r²SCAN+rVV10 run on Cr2InAs3 [Immm] finished: volume = 18.9 Å3/atom
r²SCAN+rVV10 run on CuTiS2 [Pmn21] finished: formation energy = -1.11 eV per atom
r2SCAN run on CoAl2Si [I4/mmm] finished: calculated energy band gap = 0.00 eV
r²SCAN+rVV10 run on Co3Sn3As4 [C2/c] finished: volume = 17.6 Å3/atom